Simulation summary

Ba₂Mn₂F₁₁ (P3₂, no. 145) by r²SCAN+U shifted to the HSE06 gap -> ordinary index no at 589 nm (E ⊥ c) 1.66, refractive index for 589 nm light polarised parallel to the c-axis 1.69
KCaGeBr₅ (C2/c, no. 15) by r²SCAN+rVV10 shifted to the HSE06 gap -> n (λ = 589 nm, E at 19° to c) 1.92, b-axis refractive index at 589 nm 1.92, 589 nm refractive index along an indicatrix axis inclined at 43° to a 2.03
MgHgTe₂ (C2/c, no. 15) by r²SCAN+rVV10 shifted to the HSE06 gap -> principal refractive index at 589 nm (axis close to the bc-plane normal) 2.97, b-axis refractive index at 589 nm 3.50, n (λ = 589 nm, E at 5° to c) 3.91
Mg₃MnN₃ (P6₃/mmc, no. 194) by r²SCAN shifted to the HSE06 gap -> ordinary index no at 589 nm (E ⊥ c) 2.71, refractive index for 589 nm light polarised parallel to the c-axis 2.64
TiO(SO₄) (C2/c, no. 15) by r²SCAN shifted to the HSE06 gap -> 589 nm refractive index along an indicatrix axis inclined at 31° to a 1.87, b-axis refractive index at 589 nm 1.99, n (λ = 589 nm, E at 31° to c) 2.10
CsYVBr6 (P312) by r²SCAN+U+rVV10 shifted to the HSE06 gap -> ordinary index no at 589 nm (E ⊥ c) 1.77, refractive index for 589 nm light polarised parallel to the c-axis 1.76
K2ZnPo2 (Ibam) by r²SCAN+rVV10 shifted to the HSE06 gap -> refractive index for 589 nm light polarised parallel to the a-axis 2.74, b-axis refractive index at 589 nm 2.80, refractive index for 589 nm light polarised parallel to the c-axis 2.92
MnHCl3 (P-1) by r²SCAN+U+rVV10 shifted to the HSE06 gap -> real part of the refractive index at 589 nm with the electric field 36° off the b axis 1.73, 589 nm refractive index along an indicatrix axis inclined at 32° to a 1.76, real part of the refractive index at 589 nm with the electric field 54° off the b axis 1.88
C10H6N8 (P21/c) by r²SCAN+rVV10 shifted to the HSE06 gap -> 589 nm refractive index along an indicatrix axis inclined at 31° to a 1.55, n (λ = 589 nm, E at 25° to c) 2.08, b-axis refractive index at 589 nm 2.16
Li₂PaO₃ (Cmmm, no. 65) by r²SCAN shifted to the HSE06 gap -> refractive index for 589 nm light polarised parallel to the a-axis 2.16, b-axis refractive index at 589 nm 2.12, refractive index for 589 nm light polarised parallel to the c-axis 2.10
Tl2BeSnF6 (P1) by r²SCAN shifted to the HSE06 gap -> real part of the refractive index at 589 nm with the electric field 7° off the b axis 1.79, n (λ = 589 nm, E at 20° to c) 1.85, 589 nm refractive index along an indicatrix axis inclined at 8° to a 1.87
W₂MoTe₆ (P3m1, no. 156) by r²SCAN+rVV10 shifted to the HSE06 gap -> ordinary index no at 589 nm (E ⊥ c) 5.04, refractive index for 589 nm light polarised parallel to the c-axis 3.69
C₁₃H₁₀ClI₂N (C2/c, no. 15) by r²SCAN+rVV10 shifted to the HSE06 gap -> 589 nm refractive index along an indicatrix axis inclined at 20° to a 2.02, b-axis refractive index at 589 nm 2.04, n (λ = 589 nm, E at 12° to c) 3.31
Sr2GaGeN (P21/m) by r²SCAN shifted to the HSE06 gap -> b-axis refractive index at 589 nm 3.42, n (λ = 589 nm, E at 13° to c) 2.77, 589 nm refractive index along an indicatrix axis inclined at 32° to a 3.32
KLaMgBr₆ (P-31c, no. 163) by r²SCAN+rVV10 shifted to the HSE06 gap -> ordinary index no at 589 nm (E ⊥ c) 1.79, refractive index for 589 nm light polarised parallel to the c-axis 1.76
Tl₃DyBi₂Se₆ (C2/m, no. 12) by r²SCAN+rVV10 shifted to the HSE06 gap -> b-axis refractive index at 589 nm 4.46, principal refractive index at 589 nm (axis close to the bc-plane normal) 4.49, n (λ = 589 nm, E at 3° to c) 4.69
Ag₂IBr (I-42d, no. 122) by r²SCAN+rVV10 shifted to the HSE06 gap -> ordinary index no at 589 nm (E ⊥ c) 2.19, refractive index for 589 nm light polarised parallel to the c-axis 2.20
TlPuO(AsO₄) (C2/c, no. 15) by r²SCAN shifted to the HSE06 gap -> index of refraction for 589 nm light polarized perpendicular to the bc-plane 1.92, b-axis refractive index at 589 nm 1.98, refractive index for 589 nm light polarised parallel to the c-axis 2.26
Tl2TiI2Br4 (I4/mmm) by r²SCAN+rVV10 shifted to the HSE06 gap -> ordinary index no at 589 nm (E ⊥ c) 2.91, refractive index for 589 nm light polarised parallel to the c-axis 2.77
Tl₂Zr(AsO₄)₂ (P-3, no. 147) by r²SCAN shifted to the HSE06 gap -> ordinary index no at 589 nm (E ⊥ c) 1.90, refractive index for 589 nm light polarised parallel to the c-axis 1.91
As2Se2S (P-1) by r²SCAN+rVV10 shifted to the HSE06 gap -> refractive index (589 nm, nearly ⊥ ab plane) 2.81, refractive index for 589 nm light polarised parallel to the a-axis 3.06, real part of the refractive index at 589 nm with the electric field 12° off the b axis 3.41; vs experimental value: As2Se2S (amorphous): refractive index 2.7 (at 1550 nm)
Ba₂MgP₂ (Cmc2₁, no. 36) by r²SCAN+rVV10 shifted to the HSE06 gap -> refractive index for 589 nm light polarised parallel to the a-axis 3.22, b-axis refractive index at 589 nm 3.21, refractive index for 589 nm light polarised parallel to the c-axis 3.46
C₇H₅BrO₃ (P-1, no. 2) by r²SCAN+rVV10 shifted to the HSE06 gap -> real part of the refractive index at 589 nm with the electric field 19° off the b axis 1.52, 589 nm refractive index along an indicatrix axis inclined at 29° to a 1.96, n (λ = 589 nm, E at 46° to c) 2.09
SnGeTe₂ (R3m, no. 160) by r²SCAN+rVV10 shifted to the HSE06 gap -> ordinary index no at 589 nm (E ⊥ c) 5.90, refractive index for 589 nm light polarised parallel to the c-axis 5.02
SmCuW2O8 (P-1) by r²SCAN shifted to the HSE06 gap -> refractive index (589 nm, nearly ⊥ ab plane) 2.19, real part of the refractive index at 589 nm with the electric field 17° off the b axis 2.36, 589 nm refractive index along an indicatrix axis inclined at 20° to a 2.48
ZnV₂O₄ (I4₁/a, no. 88) by r²SCAN+U shifted to the HSE06 gap -> ordinary index no at 589 nm (E ⊥ c) 2.22, refractive index for 589 nm light polarised parallel to the c-axis 2.38
C₁₂H₁₂Cl₃NO₂ (P-1, no. 2) by r²SCAN+rVV10 shifted to the HSE06 gap -> 589 nm refractive index along an indicatrix axis inclined at 57° to a 0.00, n (λ = 589 nm, E at 25° to c) 1.97, 589 nm refractive index along an indicatrix axis inclined at 36° to a 2.10
CsCuMnCl5 (C2/c) by r²SCAN+U+rVV10 shifted to the HSE06 gap -> n (λ = 589 nm, E at 41° to c) 1.00, 589 nm refractive index along an indicatrix axis inclined at 22° to a 1.52, b-axis refractive index at 589 nm 1.98
Y₂CuB₄O₁₀ (P2₁/c, no. 14) by r²SCAN shifted to the HSE06 gap -> b-axis refractive index at 589 nm 1.78, 589 nm refractive index along an indicatrix axis inclined at 14° to a 1.83, n (λ = 589 nm, E at 13° to c) 1.84
Ag₈SiSe₆ argyrodite (Pmn2₁, no. 31) by r²SCAN shifted to the HSE06 gap -> refractive index for 589 nm light polarised parallel to the a-axis 3.16, b-axis refractive index at 589 nm 3.10, refractive index for 589 nm light polarised parallel to the c-axis 3.09
Li₂UGeTe₄ (P2/m, no. 10) by r²SCAN+rVV10 shifted to the HSE06 gap -> b-axis refractive index at 589 nm 2.96, 589 nm refractive index along an indicatrix axis inclined at 33° to a 3.47, n (λ = 589 nm, E at 14° to c) 4.21
BaMnO₄ (P2₁2₁2₁, no. 19) by r²SCAN+U shifted to the HSE06 gap -> refractive index for 589 nm light polarised parallel to the a-axis 1.98, b-axis refractive index at 589 nm 1.37, refractive index for 589 nm light polarised parallel to the c-axis 1.80